First-principles data

We ran r2SCAN+rVV10 on HfSe3 (P21/m) and found that its E_f(V_Se) at the surface is 0.38 eV.